DFT results

1. β-Si3N4 (space group P6_3/m, no. 176), Si_{N}-V_{N} pair, charge -2, on the N site with 3 Si at 1.73 to 1.74 Å, atom: Si with 4 Si at 2.18 to 2.61 Å and 1 N at 2.81 Å, part of the defect: PBEsol ΔSCF on r2SCAN geometries (remark: such values missed their lab check; the frozen core may make Si's shifts 10 to 20% too large) core-level Si 2p binding-energy shift (relative to the perfect crystal) -5.13 eV
2. gaseous IrCl(OH), name: chloro(hydroxo)iridium: ωB97M-V//ωB97X-D3(BJ) (remark: not checked against measurements; not a one-electron transition, so may not be a spectrum's first strong band) vertical ionization energy 9.74 eV
3. gas-phase dissociative electron attachment e⁻ + C5F10O → (CF3)2CFCO⁻ (as loosely held pieces) + CF3, parent molecule: perfluoro(3-methyl-2-butanone): PBE0-D3(BJ)//ωB97X-D3(BJ) (remark: not checked against measurements) thermochemical threshold energy at 0 K 1.02 eV
4. Si–N bond-breaking reaction between OH⁻ and Si(OH)2-NH in the Si3N4 model ring Si(OH)2NH(SiH2NH) under aqueous conditions, explicit solvation by 3 further H2O, 1 mol dm⁻³ etchant, by an associative mechanism: PBE0-D3(BJ)/SMD//B3LYP-D4 (remark: this method missed its lab check) Gibbs energy of the reactant complex relative to the separated reactants (25 °C) -4.4 kJ/mol, Gibbs energy of the first transition state relative to the separated reactants (Si-O forms, 25 °C) 42.4 kJ/mol, Gibbs energy of the intermediate relative to the separated reactants (adduct, 25 °C) -1.7 kJ/mol, Gibbs energy of the product complex relative to the separated reactants (25 °C) -104.8 kJ/mol
5. rutile TiO2, (100) film strained 50% of the way to the lattice of IrO2, space group Pnn2, the ideal rutile cell's axes: r2SCAN+rVV10 (remark: not checked against measurements; functionals give different space groups; the cell is polar, so this may be a frozen ferroelectric's response; undoped rutile TiO2 comes out much too soft) ionic polarization from formal charges 22.9 μC/cm²
6. clean Mo(110), Hf atom (in C10H9ClHf; bonded to 10 C and Cl, and to 3 Mo of the surface) of reacted HfCp2Cl2 (split into C10H9ClHf (on Mo), H (on Mo) and Cl (on Mo)), adsorbate coverage of 0.89 per nm²: RPBE ΔSCF on r2SCAN+rVV10 geometries (remark: its lab check passed, but had no case like this; its calibration, in a metal, may not carry over; other products may be lower; less sure for a transition metal in a compound) core-level Hf 4f7/2 binding energy (from the Fermi level, calibrated to one measured line) 15.41 eV
7. hydroxylated β-Ga2O3(010) (starting terminal/bridging OH = 5.8/5.8 nm⁻²) with Cl substituting for OH at a coverage of 8.7 Cl nm⁻², removal of one surface atom as GaCl3(g), 1.37 nm² surface cell: rev-vdW-DF2//r2SCAN+rVV10 (remark: not checked against measurements; a rebuilt layer, which a real surface needn't reach; an upper bound) removal energy (at the easiest site found, with any ligands taken from the surface) 1.28 eV
8. LaOs4Sb12 (space group Im-3), r2SCAN structure: r2SCAN+SOC + Boltzmann transport with a constant mean free path (remark: the same calculation in r2SCAN missed its lab check) apparent carrier density from the size of the mean Hall coefficient at 295 K 0.290 ×10²² cm⁻³, Hall mobility at 295 K per nm of mean free path 4.86 cm²/(V s)
9. a-InGaO (In:Ga = 2:1), O atom (of a hydroxyl; neighbours Ga at 1.91 Å (which has 4 O), Ga at 1.95 Å (5 O); H at 1.016 Å; 1.02 Å from the defect) at interstitial H (charge +1; as a hydroxyl; nearest metals Ga at 2.3 Å, Ga at 2.5 Å, In at 2.7 Å, In at 3.1 Å and In at 3.3 Å): r²SCAN (remark: such values missed their lab check; a learned potential made the glass; includes a lasting rearrangement of the glass) quadrupole coupling C_Q of ¹⁷O 5.11 MHz, field-gradient asymmetry η 0.41
10. a free-standing (0001) film of 8 cation layers cut from α (corundum, R-3c) Al2O3, indexed on a 4.8 × 4.8 × 13.0 Å cell, with 1 NH3 taken up on each face per 20 Å² cell: r2SCAN on r2SCAN+rVV10 geometries (remark: not checked against measurements) surface energy (mean of both faces, relative to the crystal and free NH3 at 0 K) 0.91 J/m², energy relative to the bulk α (corundum, R-3c) phase and free NH3 at 0 K 139.0 meV per cation, energy change from the bare film (per NH3 taken up, negative if favorable) -1.227 eV
11. polar orthorhombic (Pca21) ZrO2 with Y on 6.25% of the cation sites and compensating vacancies on 1.56% of the O sites, (001) film at -2% biaxial strain, one quasi-random Zr30Y2O63 cell, single domain, axis 1 the long one and 3 along the polarization as counted from fluorite: PBEsol (remark: not checked against measurements; functionals disagree widely) piezoelectric constant d33,f of a clamped film (along its normal) -2.12 pm/V
12. the gas-phase dissociative ionization e⁻ + MnI(CO)5 → MnI(CO)4 + CO⁺ + 2 e⁻: B2GP-PLYP-D3(BJ)//ωB97X-D3(BJ) (remark: not checked against measurements) thermochemical threshold energy at 0 K 15.53 eV
13. amorphous InGaZnO4, O atom (bonded to 1 In, 1 Ga and 1 Zn; 3.73 Å from the defect) at interstitial H (charge +1; as a hydroxyl; nearest metals Ga at 2.4 Å, Zn at 2.5 Å, Zn at 2.7 Å, Zn at 2.8 Å and Ga at 2.9 Å): r²SCAN (remark: such values missed their lab check; a learned potential made the glass; includes a lasting rearrangement of the glass) quadrupole coupling C_Q of ¹⁷O 5.63 MHz, field-gradient asymmetry η 0.62
14. hydrogenated amorphous silicon carbonitride (SiCN:H) with 39% H (modelled as Si36N22C28H54), reaction Si-CH3 + HBr → Si-Br + CH4 of one molecule with one Si-CH3 bond, at one 1.86 Å bond picked as typical, with the attacked Si bonded to 2 N and 2 C, and the leaving C to 3 H and 1 Si at angles of 110°, 111° and 112° to the bond, before the molecule comes: r2SCAN+rVV10 (remark: the glass is a bond-switching model) Bader charge of the attacked Si 2.96 e, Bader charge of the leaving C -0.74 e
15. Mg-substituted ZnO in the layered hexagonal phase, kept flat, with Mg at 33.3% cation-site occupancy, on a wurtzite-phase (0001) template at +2% epitaxial strain, single quasirandom Zn32Mg16O48 supercell: HSE06 on r2SCAN+rVV10 geometries (remark: not checked against measurements) energy relative to the wurtzite film 135.7 meV per formula unit
16. Ru(C2H5)(CO) adsorbed on Ru(0001): rev-vdW-DF2 (remark: some starts fell apart, so it may be short-lived) C-H bond length within the adsorbate 1.16 Å, C-O bond length within the adsorbate 1.24 Å
17. Si(111) covered by 1 ML H (one per top Si atom), etch step (*Si)SiH2F + HCl(g) → *SiH + SiH2ClF(g) (HCl breaking the last Si-Si back bond), 1.15 nm² surface cell: transition-state theory on ωB97M-V//r2SCAN+rVV10 with a CCSD(T) cluster correction (remark: r2SCAN+rVV10 missed its lab check on barriers) log10 of the rate of crossing the barrier in s⁻¹ (from the gas at 1 Torr, per free site, 25 °C) -20.0, log10 of the rate of crossing the barrier in s⁻¹ (from the gas at 1 Torr, per free site, 250 °C) -10.5, log10 of the rate of crossing the barrier in s⁻¹ (from the gas at 1 Torr, per free site, 600 °C) -5.3, log10 of the rate constant of crossing the barrier in s⁻¹ (from the adsorbed state, 25 °C) -13.8, log10 of the rate constant of crossing the barrier in s⁻¹ (from the adsorbed state, 250 °C) -3.1
18. t-Hf0.5Zr0.5O2 (100) slab in vacuum (P42/nmc, 8 cation layers), bare slab biaxially strained by +1.5%, Hf and Zr on alternating cation planes, indices based on a 3.6 × 3.6 × 5.2 Å unit cell: r2SCAN+rVV10 (remark: not checked against measurements; the film left that phase as it relaxed, and what it became depends on the search) mean bond length of O bound to 3 cations (at the surface) 2.16 Å, mean Bader charge of O bound to 3 cations (at the surface) -1.31 e
19. amorphous In-Ga-Zn-O (In:Ga:Zn = 1:3:2), O atom (bonded to 1 In, 1 Ga and 1 Zn; 3.99 Å from the defect) at interstitial H (charge +1; as a hydroxyl; nearest metals Ga at 2.3 Å, Zn at 2.7 Å, In at 2.7 Å, Ga at 2.9 Å and In at 2.9 Å): r²SCAN (remark: such values missed their lab check; a learned potential made the glass) quadrupole coupling C_Q of ¹⁷O 4.95 MHz, field-gradient asymmetry η 0.55
20. clean Ta(110), reaction aniline → C6H6N* + H* (by C-H scission), 1.23 nm² supercell: optB88-vdW//r2SCAN+rVV10 (remark: not checked against measurements) reaction energy (from the separated reactants to the adsorbed products, with the surface annealed) -3.49 eV
21. a-InZnO (In:Zn = 5:1), Zn atom (bonded to 4 O at 1.88 to 2.38 Å), quenched structure 1, no defects: r²SCAN (remark: such values missed their lab check; a learned potential made the glass) quadrupole coupling C_Q of ⁶⁷Zn 40.4 MHz, field-gradient asymmetry η 0.57
22. gaseous GeS2, name: germanium disulfide: B2GP-PLYP-D3(BJ)//ωB97X-D3(BJ) (remark: not checked against measurements) adiabatic ionization energy 9.97 eV, vertical electron affinity 0.61 eV, adiabatic electron affinity 1.94 eV, anion vertical detachment energy 2.76 eV
23. elementary step SiHF3* → SiF3* + H* over the silicon-terminated (021) facet of C49-phase TiSi2 (axis convention a < c < b): optB88-vdW//rev-vdW-DF2 (remark: the same calculation in rev-vdW-DF2 missed its lab check; the saddle is mainly another motion than the bond's breaking) activation barrier from the adsorbed reactant 0.26 eV, energy of the transition state relative to the gas-phase reactant -0.01 eV
24. gaseous GeMe2(CF3)⁻, singlet, anion of: dimethyl(trifluoromethyl)germanium: ωB97X-D3(BJ) zero-point energy 2.313 eV